Calculated properties

TiReSi in P-62m, (10-10) surface, 19.7 Å film by PBE => work function 4.51 eV
Hf₂TiC₃(010) in Immm, No. 71, 4.5 Å film by WC (remark: doubtful) => work function 3.13 eV